orthorhombic Mg₃Ni₂Sn₃ in Cmcm by r2SCAN -> mean Bader basin volume (Mg) 7.1 Å³, mean Bader basin volume (Ni) 21.2 Å³, mean Bader basin volume (Sn) 31.0 Å³
cubic IrZn₇ in Fm3̄m by r2SCAN -> mean Bader basin volume (Ir) 20.0 Å³, mean Bader basin volume (Zn) 12.9 Å³
cubic CsLi₃Ca₄Br₁₂ in Im3̄ by r²SCAN+rVV10 -> mean Bader basin volume (Cs) 36.9 Å³, mean Bader basin volume (Li) 4.7 Å³, mean Bader basin volume (Ca) 13.6 Å³, mean Bader basin volume (Br) 41.2 Å³
trigonal Li₂BaSrAsP in P3m1 by r2SCAN -> mean Bader basin volume (Li) 4.0 Å³, mean Bader basin volume (Ba) 29.2 Å³, mean Bader basin volume (Sr) 20.3 Å³, mean Bader basin volume (As) 46.3 Å³, mean Bader basin volume (P) 44.3 Å³